Computed values

formula  system  method  remark  result
reaction Mo(Cp)* + O* → Mo* + cyclo[CH(O)CHCHCHCH]* on Mo(321)  -  harmonic transition-state theory on RPBE//rev-vdW-DF2  only an estimate, as no saddle converged  lg(k_f/s⁻¹) at 200 °C, site-normalised, unit coverages -10.8; lg(k_f/s⁻¹) at 300 °C, site-normalised, unit coverages -6.5; lg(k_f/s⁻¹) at 400 °C, site-normalised, unit coverages -3.4; log₁₀(k_−1/s⁻¹), reverse step, per site with θ = 1 for each reacting adsorbate, T = 300 °C 6.9
the reaction BH2N(C(CH3)(NCH3))(CH3)* → Me-amd* + BH2* on Ru(0001)  Me-amd: N,N'-dimethylacetamidinate  harmonic transition-state theory on RPBE//rev-vdW-DF2  -  log10 k_fwd (s⁻¹) at 200 °C 6.9; log10 k_fwd (s⁻¹) at 300 °C 8.2; log10 k_fwd (s⁻¹) at 400 °C 9.1; log₁₀(k_−1/s⁻¹), reverse step, per site with θ = 1 for each reacting adsorbate, T = 300 °C 9.7; log10 of the reactive sticking probability at 300 °C -0.9
reaction Rh(cod)(Cp)* → Rh(cyclo[CCHCHCHCH])(cod)* + H* on Rh(111) precovered with 5.1 O per nm²  1.57 nm² cell, cod: 1,5-cyclooctadiene  harmonic transition-state theory on r²SCAN+rVV10//rev-vdW-DF2  the same calculation in rev-vdW-DF2 missed its lab check on clean surfaces' barriers; the barrier may be too high, as the path starts above the reactants' lowest state; the slab's lower magnetic state isn't used; may be too fast, as any rise to the separated fragments isn't counted  log10 k_fwd (s⁻¹) at 200 °C 7.6; log10 k_fwd (s⁻¹) at 300 °C 8.6; log10 k_fwd (s⁻¹) at 400 °C 9.2
the reaction N2H4* + F* → NH2NH* + HF* on Ir(211)  -  harmonic transition-state theory on optB88-vdW//rev-vdW-DF2  the same calculation in rev-vdW-DF2 missed its lab check on barriers  lg(k_f/s⁻¹) at 200 °C, site-normalised, unit coverages 10.5; lg(k_f/s⁻¹) at 300 °C, site-normalised, unit coverages 10.9; lg(k_f/s⁻¹) at 400 °C, site-normalised, unit coverages 11.1; log₁₀(k_−1/s⁻¹), reverse step, per site with θ = 1 for each reacting adsorbate, T = 300 °C 12.8
CH3CH(CH3)O group transfer from adsorbed Al(CH3CH(CH3)O)Cl2 to the Al-terminated Al3Ti(110) surface leaving adsorbed AlCl2  -  harmonic transition-state theory on optB88-vdW//rev-vdW-DF2  the same calculation in rev-vdW-DF2 missed its lab check on barriers  log10 k_fwd (s⁻¹) at 200 °C 3.6; log10 k_fwd (s⁻¹) at 300 °C 5.2; log10 k_fwd (s⁻¹) at 400 °C 6.3; log₁₀(k_−1/s⁻¹), reverse step, per site with θ = 1 for each reacting adsorbate, T = 300 °C 9.4; log10 of the reactive sticking probability at 300 °C 0.0